Computed values

rVV10 predicts that the (110) surface of FeW3 (Fm-3m) (8.7 Å film) has a theoretical Eg of 0.00 eV.
r2SCAN+SOC predicts that Ti4Ru3Cu (Pmmm) has a DOS near EF (about ±0.4 eV) of 0.581 states/eV per atom.
r2SCAN+rVV10 gives GePTe3 (P2_1/m) an average distance d_avg from P to the 6 nearest atoms of 2.817 Å.
vdW-DF-cx gives P-site S in AuBa2P (R3m) (substituted fraction x = 1/7) (remark: doubtful) a cell spin magnetic moment of 0.250 μB and a largest local spin magnetic moment μ_spin of 0.002 μB.
DFT (r2SCAN) predicts that chalcopyrite ZnSiP2 (I-42d) has a C44 of 77.55 GPa, a ν (Hill average) of 0.236, a polycrystalline P-wave velocity of 7.133 km/s, a polycrystalline shear wave velocity of 4.191 km/s and an elastic Debye temperature θD of 519.1 K. When ZnSiP2 (I-42d) is measured, the Debye temperature is 445.2 K (calorimetric, extrapolated to 0 K).
DFT (r2SCAN) predicts that the (100) surface of CoPRh (P4/nmm) (d_slab = 19.2 Å) has a surface energy γ of 2.17 J/m2.
DFT-PBEsol gives Zn-site Al (site 1 of 2) in MgTe3Zn2 (P2_1) (substituted fraction x = 1/8) a substitutional energy of 1.18 eV.
r2SCAN+D3(BJ) gives a sheet of NbOBr2 (P-1) (1 layer) an E_vac − E_VBM of 5.96 eV.
MS1 gives a sheet of CuTeSeCl (P21/c) (2 layers) an E_vac − E_VBM of 5.25 eV.
DFT (r2SCAN) gives the (11-20) surface of ordered In0.5Ga0.5P (P3m1) (d_slab = 6.0 Å) a surface energy γ of 0.71 J/m2.
rVV10 predicts that Ge5Nb4Pt5 (P1) has a theoretical largest gap near EF of 0.765 eV and a theoretical energy gap between occupied and unoccupied states of 0.765 eV.
WC predicts that orthorhombic La2CoO4 (Cmce) has a theoretical Eg of 0.00 eV.